With HSE06, we obtain for monoclinic Co1 Ir3 Ni1 [Cm, no. 8] (remark: doubtful) an alloy formation enthalpy from the I4/m parent compounds Ir4Ni and Co4Ni of -65.20 meV atom⁻¹.